Calculated properties

- ZrSi2C3 (Imm2), -3.6% biaxial strain in the (100) plane: hybrid DFT (HSE06) volume 11.4 Å^3/atom
- BaSr2O3 (Immm, #71): WC volume 18.9 Å^3/atom
- Sr2Au3Ge (R-3m, #166): MACE-MPA-0 (machine-learned potential) volume 23.4 Å^3/atom
- KPbIrH6 (P3m1, #156): DFT (PBEsol) volume 12.8 Å^3/atom